DFT results

At the DD-PBE0 on HSE06 geometries level, Pt on Ga's site in wurtzite GaN in P63mc (charge +2, spin 1/2, about Cs symmetry, nucleus: Ga with 4 N at 1.92 to 2.01 Å, 3.21 Å from the atom with the most spin, mean of 4 alike) shows a C_Q(⁶⁹Ga) of 25.9 MHz and a site spin magnetisation (Voronoi-cell integration) of -0.001 electrons.